cubic Si (Fd-3m, #227) ([100] tensile test at a constant confining pressure of 4 GPa, other stresses relaxed, stress and strain measured from the hydrostatically compressed state) was studied in r2SCAN, where its distance between the Si-Si neighbours that the load stretches most (at 27.5% tensile strain) equals 2.465 Å and its distance between the Si-Si neighbours that the load stretches most (at 30% tensile strain) equals 2.460 Å.